| formula | system | theory | remark | difference in gas-referenced transition-state energy between the covered and clean surfaces (covered − clean) [eV] |
|---|---|---|---|---|
| H loss from H2O* to give OH* and H* on the Si-terminated (112) facet of tetragonal-phase MoSi2 already carrying 12.1 O adatoms per nm² | simulation cell of 1.24 nm² in the surface plane | r2SCAN+rVV10//rev-vdW-DF2 | the same calculation in rev-vdW-DF2 missed its lab check on clean surfaces' barriers; the layer has a lower arrangement that the search missed; the surface itself rearranges; may include a further rebuilding of the surface | -0.67 |
| reaction Ru(chd)* → Ru* + chd* on Ru(0001) precovered with 1.9 C6H6 per nm² | 1.59 nm² cell, chd: 1,3-cyclohexadiene | RPBE//rev-vdW-DF2 | the saddle is mainly another motion than the bond's breaking; the clean surface's cell may differ in width | 2.65 |